formula  system  functional  remark  adsorption energy (negative if bound) [eV]
N<sub>2</sub>O adsorbed on low-cristobalite SiO<sub>2</sub>(101) with a surface Si–CH<sub>3</sub> density of 4.9 nm⁻²  molecular adsorption, coverage 0.61 nm⁻²  r2SCAN+rVV10  not checked against measurements; at best metastable, as a reacted form is lower in r2SCAN+rVV10  -0.24